r²SCAN+U predicts that NiSiO3 (space group C2/c) has a calculated minimum direct band gap of 3.66 eV.

r²SCAN+rVV10 gives Al₄SnO₇ (space group C2/c) a formation energy from the elements of -2.90 eV/atom.

r2SCAN gives a Zr₃Cu₄Ge₂(101̄0) slab (space group P6̄2m) a vacuum work function of 3.40 eV.

r²SCAN+rVV10 gives a Fe₃Al₂Ge(101̄2) slab (space group P6₃/mmc) a γ_surf of 1.86 J/m².